DFT results

compound; case; method; shortest Bi-Bi distance within the cluster [Å]; shortest distance to a surface N atom [Å]; net Bader charge on the cluster [e]; net Hirshfeld spin moment on the cluster [μB]; adhesion energy against the free cluster frozen in this shape (positive if bound) [eV]
2-atom Bi cluster on bare β-Mo2N(001); lowest-energy 2D structure, lying flat; GGA-PBEsol; 3.33; 2.50; -0.17; 0.0; 5.91